{"formula": "baddeleyite-type HfO2", "case": "Co at an interstitial site (Co_i), total spin moment of 1 μB in the -2 charge state and 0 μB in the -3 charge state", "xc": "r²SCAN", "remark": "one charge is never the lowest (negative U); may be a broken-symmetry spin state; this method missed its lab check", "trap level E_t − E_v (-3/-2) [eV]": 4.23, "trap depth E_c − E_t (-3/-2) [eV]": 0.36}
{"formula": "Ga-Zn-O in the amorphous phase (Ga:Zn at. ratio 1:5)", "case": "Zn atom (with a share of the trapped electrons; neighbours O at 1.94 and 2.00 Å; nearest metal Zn at 2.43 Å; 2.22 Å from the defect) at an O vacancy holding one H (charge -1; as H on metal; the missing O was bonded to 4 Zn; nearest metals Zn at 1.7 Å, Zn at 2.1 Å, Zn at 2.2 Å, Zn at 2.7 Å and Ga at 3.1 Å)", "xc": "LAK on r2SCAN geometries", "remark": "such values missed their lab check; a learned potential made the glass; it may ionize in a larger cell; metals trap two of the electrons, and in HSE06 such forms are almost never as stable as charge +1", "zinc-67 quadrupolar coupling C_Q [MHz]": 40.8, "η (EFG)": 0.33}
{"formula": "electron-impact dissociative attachment of CHBr2 gas forming CBr2 and H⁻", "xc": "B2GP-PLYP-D3(BJ)//ωB97X-D3(BJ)", "remark": "not checked against measurements", "thermochemical threshold at 0 K [eV]": 3.23}
{"formula": "H-covered Al0.25Ga0.75N(000-1)", "case": "reaction Mg(C5H5)2(g) + H* → MgC5H5* + C5H6(g) (exchange with a surface group; the molecule's C atom bonds to the surface group's H atom, and the rest of the molecule stays on the surface) at a surface N atom, H on three top atoms in four, 1.04 nm² cell", "xc": "RPBE//r2SCAN+rVV10", "remark": "not checked against measurements; includes a rearrangement after desorption; one random arrangement of the alloy", "product desorption energy [eV]": -1.33}
{"formula": "bare Mo(110)", "case": "N atom (in NH; bonded to H, and to 3 Mo of the surface) of the adsorbed product of the step NH2* → NH* + H* (earlier: NH2 is adsorbed alone), coverage 0.89 per nm²", "xc": "RPBE ΔSCF on r2SCAN+rVV10 geometries", "remark": "the product may have lower forms", "BE(N 1s) relative to the Fermi edge with single-line experimental calibration [eV]": 397.33}
{"formula": "gas-phase dissociative ionization e⁻ + GaCl2(NEt2) → GaCl2⁺ + NEt2 + 2 e⁻", "xc": "r2SCAN-D4//ωB97X-D3(BJ)", "remark": "not checked against measurements", "thermochemical threshold at 0 K [eV]": 11.14}
{"formula": "isolated neutral V–Ta atom pair", "case": "classical trajectories on the repulsive branch of the lowest potential curve found, at the stated c.m. energy", "xc": "scalar-relativistic ωB97M-V", "remark": "not checked against measurements", "transport cross section at 100 eV [Å²]": 3.84, "transport cross section at 300 eV [Å²]": 2.54, "transport cross section at 1000 eV [Å²]": 1.48, "transport cross section at 3000 eV [Å²]": 0.801}
{"formula": "RhCl(PF3)2 on H-precovered Rh(111) (5.1 H/nm²)", "case": "slab cell with a surface area of 1.57 nm²", "xc": "rev-vdW-DF2", "remark": "it may split as it lands", "adsorbate net charge from Bader charge analysis [e]": -0.26, "adsorption-induced work function change [eV]": 0.13, "highest-frequency harmonic mode of the adsorbate [cm⁻¹]": 839}
{"formula": "Nb2N", "sg": "P-31m", "case": "W hopping between interstitial positions", "xc": "HSE06 on r2SCAN geometries", "remark": "not checked against measurements; a lower, disordered structure isn't counted; a lower path may be missing; a hybrid on so coarse a k-mesh is unreliable in a metal", "barrier to migration parallel to the (001) plane [eV]": 1.48}
{"formula": "bare MgO(100) surface", "case": "surface Mg atom (bonded to 5 O, and to Cl of the adsorbate; 0.3 Å above the adsorbate-free surface's top heavy atom) beside reacted SiMe3Cl (split into C3H9Si (on O) and Cl (on Mg)), areal coverage of 0.71 per square nanometer", "xc": "HSE06 ΔSCF on r2SCAN+rVV10 geometries", "remark": "its lab check passed, but had no case like this; other products may be lower", "Mg 2p3/2 binding energy shift relative to the substrate peak [eV]": 0.31}
{"formula": "amorphous In-Zn oxide (In:Zn = 1:5)", "case": "O atom (bonded to 4 Zn; 3.02 Å from the defect) at interstitial H (charge -1; as a hydroxyl; nearest metals Zn at 2.3 Å, Zn at 2.3 Å, Zn at 2.6 Å, Zn at 2.7 Å and Zn at 2.9 Å)", "xc": "LAK on r2SCAN geometries", "remark": "such values missed their lab check; a learned potential made the glass; it may ionize in a larger cell; metals trap two of the electrons, and in HSE06 such forms are almost never as stable as charge +1", "¹⁷O C_Q [MHz]": 1.51}
{"formula": "asymmetric 61.9° grain boundary (1 -5 5)/(-7 -1 1) (Σ17) in L12 Al3Lu", "xc": "RPBE", "remark": "not checked against measurements; may depend on the cell's size", "GB energy [J m-2]": 0.6}
{"formula": "pristine Cu(111)", "case": "reaction Ru(chd)(CO)3 → Ru(chd)(CO)2* + CO* (Ru(chd)(CO)3 = tricarbonyl(1,3-cyclohexadiene)ruthenium), in-plane cell area 0.88 nm²", "xc": "rev-vdW-DF2//r2SCAN+rVV10", "remark": "r2SCAN+rVV10 missed its lab check on barriers; a lower, reacted state exists", "activation energy from the adsorbed state [eV]": 0.17}
{"formula": "SrTiO3 crystallized in a perovskite lattice", "case": "(110) film at +2% biaxial strain, space group Cc, pseudocubic axes a ≤ b, single domain at 0 K and fixed strain", "xc": "r2SCAN+rVV10 with PBEsol's Born charges and ε∞", "remark": "this method missed its lab check; the cell is polar, so this may be a frozen ferroelectric's response; omits the quantum motion that keeps real SrTiO3 non-polar", "lowest principal static dielectric constant": 59.9, "middle eigenvalue of ε_static": 117, "maximum static dielectric eigenvalue ε_max": 166}
{"formula": "dissociation of adsorbed SiH3CH2CHCH2 into SiH2CH2CHCH2* and H* on Si-terminated CoSi2(111)", "xc": "harmonic transition-state theory on RPBE//rev-vdW-DF2", "log10 of the site-normalized backward rate constant in s⁻¹ at unit coverages, 300 °C": 0.0, "log10 of the reactive sticking probability at 300 °C": -14.8}
{"formula": "Si(100)-(2×1), with one Cl on each dimer atom", "case": "Cl atom (bonded to Si of the surface; Cl-surface Si 2.08 Å) of reacted Cl2 (split into 2 × Cl (on Si)), coverage 0.85 per nm²", "xc": "HSE06 ΔSCF on r2SCAN+rVV10 geometries", "remark": "not checked against measurements; other products may be lower", "ΔE_B(Cl 2p3/2) relative to Cl-bound Cl in Cl2 gas [eV]": -3.46}
{"formula": "underdense amorphous InGaZnO4 of density 4.75 g/cm³", "case": "H atom (neighbours Ga at 1.61 Å (which has 3 O), Zn at 1.74 Å (3 O); nearest O at 2.77 and 2.81 Å) at an O vacancy holding one H (charge 0; as H on metal; the missing O was bonded to 1 Ga and 3 Zn; nearest metals Ga at 1.6 Å, Zn at 1.8 Å, Zn at 2.2 Å, Zn at 3.7 Å and Zn at 3.8 Å)", "xc": "HSE06 on r2SCAN geometries", "remark": "not checked against measurements; a learned potential made the glass; this form is never the stable one in HSE06", "Fermi contact term of the ¹H hyperfine interaction [MHz]": 2, "smallest-magnitude eigenvalue of the ¹H hyperfine matrix [MHz]": 0.7, "A_mid(¹H) (hyperfine principal value of intermediate magnitude) [MHz]": 1.1, "¹H hyperfine interaction along the principal axis of strongest coupling [MHz]": 4.2}
{"formula": "one Mo atom on free-standing monolayer h-BN with a four-atom hole (one N and its three neighbours)", "case": "where it lands, in a periodic sheet of 68 atoms", "xc": "HSE06+rVV10 on r2SCAN+rVV10 geometries", "E_HOMO vs. vacuum level on the side with the atom [eV]": -6.48, "lowest unoccupied molecular orbital (LUMO) energy with respect to the vacuum on the atom's side of the sheet [eV]": -4.72}
{"formula": "gaseous RuMe", "case": "name: methylruthenium", "xc": "CCSD(T)//ωB97X-D3(BJ)", "remark": "not checked against measurements; a ground state's spin is unsure", "IE_ad [eV]": 7.42}
{"formula": "dissociation of adsorbed CHNH2 into CNH2* and H* on Si-terminated TaSi2(10-12)", "xc": "harmonic transition-state theory on RPBE//rev-vdW-DF2", "remark": "the surface itself rearranges", "log10 k_fwd (s⁻¹) at 200 °C": 4.4, "log10 k_fwd (s⁻¹) at 300 °C": 6.0, "log10 k_fwd (s⁻¹) at 400 °C": 7.1, "log10 of the site-normalized backward rate constant in s⁻¹ at unit coverages, 300 °C": 5.4}
{"formula": "rutile TiO2 with 1 Mg for Ti and 2 interstitial H in 8 formula units", "case": "lowest arrangement found, stress-free, space group Cm, the ideal rutile cell's axes a ≤ b", "xc": "LDA", "remark": "not checked against measurements", "unit-cell dimension a [Å]": 4.474, "unit cell parameter b [Å]": 4.691, "unit-cell edge length c [Å]": 2.934, "formula unit volume V_fu [Å³]": 30.79, "max. cell-angle deviation from 90° [deg]": 1.0}
{"formula": "Ir_i in amorphous HfO2", "case": "Fermi energy at midgap", "xc": "PBEsol on r2SCAN geometries", "remark": "not checked against measurements; a learned potential made the glass", "ground-state charge state [e]": 1}
{"formula": "amorphous multicomponent oxide with In, Ga and Zn cations in a mole ratio of 5:1:3", "case": "O atom (bonded to 3 In at 2.02 to 2.08 Å), pristine, quenched model 1", "xc": "r2SCAN with semicore states", "remark": "such values missed their lab check; a learned potential made the glass", "¹⁷O C_Q [MHz]": 4.93}
{"formula": "[AlF2(H2O)4]⁺(aq)", "case": "octahedral, S = 0", "xc": "ωB97M-V/SMD//B3LYP-D4 with 12 explicit outer waters", "summed IAO partial charge of the outer waters [e]": 0.43}
{"formula": "H-terminated 4H-SiC(000-1) with bilayer steps", "case": "reaction H* + H* → H2(g) (recombinative desorption) at an atom of a step's edge and a top atom bonded to it (Si-H and C-H), in-plane supercell area 2.62 nm²", "xc": "transition-state theory on RPBE//r2SCAN+rVV10", "remark": "r2SCAN+rVV10 missed its lab check on barriers", "decadic logarithm of the kinetic constant for passing over the barrier, k in s⁻¹, at 1100 °C": 1.9, "decadic logarithm of the kinetic constant for passing over the barrier, k in s⁻¹, at 1350 °C": 3.8, "decadic logarithm of the kinetic constant for passing over the barrier, k in s⁻¹, at 1600 °C": 5.1}
{"formula": "pristine W(110)", "case": "bis(acetylacetonato)dioxomolybdenum adsorbed, in-plane cell area 1.48 nm²", "xc": "transition-state theory on optB88-vdW//r2SCAN+rVV10", "remark": "not checked against measurements; the adsorbed molecule has a nearly broken bond", "Arrhenius activation energy of molecular desorption at 250 °C [eV]": 5.27, "base-10 logarithm of the rate constant for desorption of the intact molecule in s⁻¹ at 150 °C": -41.0, "base-10 logarithm of the rate constant for desorption of the intact molecule in s⁻¹ at 250 °C": -28.9, "base-10 logarithm of the rate constant for desorption of the intact molecule in s⁻¹ at 350 °C": -20.8, "base-10 logarithm of the rate constant for desorption of the intact molecule in s⁻¹ at 450 °C": -15.0}
{"formula": "the gas-phase reaction Hf(CH3O)(MeCp)2(CH3) + Si(OH)(NH2)3 → Hf(OSi(NH2)3)(CH3O)(MeCp)2 + CH4", "case": "second reactant: a molecular model of a silanol on nitride; surface modeled: silicon nitride", "xc": "ωB97X-D3(BJ)", "ΔS‡ (298 K, 1 bar, singlet path, vs. separated reactants) [J/(mol K)]": -226.8, "ΔZPE‡ (singlet, relative to separated reactants) [kJ/mol]": 0.9}
{"formula": "clean Ta(110) surface with adsorbed C6H5NH2", "case": "molecularly adsorbed at 0.81 per nm²", "xc": "r2SCAN+rVV10 in VASP", "remark": "this method missed its lab check", "ΔE_ads (negative means binding) [eV]": -3.94}
{"formula": "low-cristobalite SiO2(101) (single-silanol coverage: 4.9 nm⁻²)", "case": "gain peak (mostly the O-H stretch of weakly hydrogen-bonded OH bonded to Si; the higher in wavenumber of 2 such) in the infrared difference spectrum (after less before, reacting groups only, field normal to the surface, 20 cm-1 line width) of the step Hf-O-H* + HfCl4 → Hf-O-HfCl3* + HCl (earlier: HfCl4 binds at O-H and loses Cl as HCl, then H2O replaces the grafted group's Cl with OH, releasing HCl (three times)), 1.6 nm² per periodic cell", "xc": "r2SCAN+rVV10", "remark": "such values missed their lab check in r2SCAN+rVV10; the product may have lower forms", "harmonic frequency [cm⁻¹]": 3699}
{"formula": "α-Al2O3", "case": "Sb replacing Al (Sb_Al), charge +1, spin 1/2, about C3 symmetry, nucleus: Sb with 6 O at 2.03 to 2.11 Å, part of the defect and with the most spin", "xc": "HSE", "remark": "this charge is never the stable one", "C_Q(¹²¹Sb) [MHz]": 2.99, "quadrupole asymmetry parameter": 0.00, "∫(ρ↑ − ρ↓) dV over the atom's Voronoi cell [electrons]": 0.337, "atomic s spin population ρ_s (PAW sphere) [electrons]": 0.373, "spin-up minus spin-down p occupation in the atom's PAW sphere [electrons]": 0.005, "d-orbital spin population in the atom's PAW sphere [electrons]": -0.003}
{"formula": "In-Ga-O in the amorphous phase (In:Ga at. ratio 3:1)", "case": "O atom (neighbours In at 2.04 Å (which has 5 O), In at 2.14 Å (6 O), In at 2.17 Å (5 O); 5.48 Å from the defect) at an O vacancy holding one H (charge 0; as H on metal; the missing O was bonded to 2 In and 2 Ga; nearest metals Ga at 2.0 Å, In at 2.3 Å, Ga at 2.4 Å, In at 2.4 Å and Ga at 3.4 Å)", "xc": "r²SCAN", "remark": "a learned potential made the glass; it may ionize in a larger cell; this form is never the stable one in HSE06", "s contribution to the local spin moment in the PAW sphere [electrons]": 0.007, "on-site p spin magnetisation within the PAW radius [electrons]": 0.048}
{"formula": "amorphous multicomponent oxide with In, Ga and Zn cations in a mole ratio of 5:1:6", "case": "O atom (bonded to 2 In and 2 Zn; 2.68 Å from the defect) at an O vacancy holding two H (charge 0; as two H on metals; the missing O was bonded to 2 In and 1 Ga; nearest metals Ga at 1.8 Å, In at 2.1 Å, Zn at 3.0 Å, In at 3.2 Å and Zn at 3.4 Å)", "xc": "HSE06 on r2SCAN geometries", "remark": "such values missed their lab check; a learned potential made the glass; includes a lasting rearrangement of the glass", "¹⁷O C_Q [MHz]": -2.57}